Simulation summary

Crystal & Space group & System & observed & Theory & Remark & Result \\
\hline
MgAgZn & P-6m2, hexagonal & - & - & AM05 & - & E$_{f}$ -0.13 eV per atom \\
Zn$_{4}$As$_{2}$IBr & I-4, tetragonal & - & - & M06-SX & - & calculated bandgap energy 2.28 eV \\
Ta$_{3}$MoC$_{4}$ & Pmmm, orthorhombic & - & - & r2SCAN meta-GGA & - & cell volume per atom 10.9 A^3/atom \\
CdHgZn$_{4}$Te$_{6}$ & P3m1, trigonal & - & - & Stillinger-Weber (force field) & - & elastic constant C$_{44}$ 16.00 GPa; Poisson's ratio ν$_{H}$ in the Hill approximation 0.327; speed of sound (longitudinal, polycrystalline) 3.496 km s⁻¹; polycrystalline transverse sound velocity 1.774 km s⁻¹; elastic-constant Debye temperature T$_{D}$ 190.3 K \\
Li$_{2}$SiSe$_{3}$ & Imm2, orthorhombic & - & - & B3LYP & without LO-TO splitting & highest-frequency Γ mode without LO–TO splitting 467 cm^-1 \\
ZnCd$_{5}$S$_{4}$Te$_{2}$ & P1, triclinic & - & - & DFT (PBEsol) & doubtful & direction-averaged hole mass m$_{h}$ (harmonic mean) 0.197 m_0 \\
Ni$_{3}$Cu & I4/mmm, tetragonal & - & - & DFT (PBEsol) & - & calculated bandgap energy 0.00 eV \\
Y$_{2}$ZnIn & P4/mmm, tetragonal & +1.2% axial strain in the [001] direction & - & HISS & without LO-TO splitting & highest-frequency Γ mode without LO–TO splitting 157 cm^-1 \\
Ti2Se3 & R-3c & +1% biaxial strain in the (0001) plane & - & GFN1-xTB (tight binding) & - & wavenumber of the lowest-lying optical phonon at the Brillouin zone centre (negative if imaginary) 94.30 cm^-1 \\
ZrNi$_{2}$Si$_{2}$ & I4/mmm, tetragonal & - & - & r2SCAN meta-GGA & - & ρ(300 K) 12.6 μΩ cm \\
Zr$_{2}$S & P-3m1, trigonal & - & - & SevenNet-l3i5 (machine-learned potential) & - & cell volume per atom 20.2 A^3/atom \\
CaMgPH & R-3m & +2% biaxial strain in the (11-20) plane & - & HSE03 & - & calculated bandgap energy 1.91 eV \\
Sr$_{4}$S$_{2}$BrCl$_{3}$ & Cm, monoclinic & - & - & DFT (PBEsol) & - & cell volume per atom 30.1 A^3/atom \\
CsRbHOCl & P1, triclinic & - & - & DFT (PBEsol) & - & static dielectric constant ε$_{0}$ 8.4 \\
FeMoAl & P-3m1, trigonal & - & - & EAM (force field) & not the ground state; doubtful: it relaxed to a cell whose proportions differ from the given one's by over 8% & elastic-constant Debye temperature T$_{D}$ 352.8 K \\
Mo$_{2}$GaC MAX phase & P6$_{3}$/mmc, hexagonal & (0001) in-plane biaxial strain of +2% & - & HSE06 hybrid DFT & - & cell volume per atom 13.3 A^3/atom \\
HfSn2S6 & R-3 & at 2 GPa & - & optPBE-vdW & - & cell volume per atom 22.6 A^3/atom \\
Hf$_{2}$TiC$_{2}$ & R-3m, rhombohedral & - & - & PET-OMAD-S (machine-learned potential) & without LO-TO splitting & highest-frequency Γ mode without LO–TO splitting 626 cm^-1 \\
Pb$_{3}$SnS$_{2}$Se$_{2}$ & Cmmm, orthorhombic & pressurized to 6 GPa & - & HSE06 hybrid DFT & - & calculated bandgap energy 0.00 eV \\
LiNbF6 & Fm-3m & - & - & DFT (PBEsol) & - & cell volume per atom 15.0 A^3/atom \\
CsKLi$_{2}$S$_{2}$ & P4mm, tetragonal & - & - & MACE-MPA-0 (machine-learned potential) & - & elastic constant C$_{44}$ 12.67 GPa; Poisson's ratio ν$_{H}$ in the Hill approximation 0.238; speed of sound (longitudinal, polycrystalline) 3.983 km s⁻¹; polycrystalline transverse sound velocity 2.336 km s⁻¹; elastic-constant Debye temperature T$_{D}$ 265.2 K \\
Pt2Si & Immm & - & Pt2Si (I4/mmm): formation enthalpy -213 kJ/mol (298 K) & PET-OMat-S (machine-learned potential) & - & E$_{f}$ -0.45 eV per atom \\
LaRu2Ga2C & P4/mmm & - & - & r2SCAN+SOC & - & cell volume per atom 16.1 A^3/atom \\
SiGeO$_{4}$ & Cc, monoclinic & (001) in-plane biaxial strain of -0.8% & - & DFT (PBEsol) & - & cell volume per atom 15.4 A^3/atom \\